DFT results

gaseous AlMe2(NMe2), name: (dimethylamido)dimethylaluminium by B2GP-PLYP-D3(BJ)//ωB97X-D3(BJ) => vertical IP 8.16 eV
W (#229), cell and coordinates from the r²SCAN meta-GGA by r2SCAN with spin–orbit coupling + Boltzmann transport with a constant mean free path (remark: the same calculation in r2SCAN missed its lab check; the mean Hall coefficient's sign depends on the scattering that is assumed) => apparent charge-carrier density from the modulus of the mean Hall constant at 295 K 121 ×10²² cm⁻³, Hall mobility per nanometre of carrier mean free path (T = 295 K) 0.0502 cm2/V·s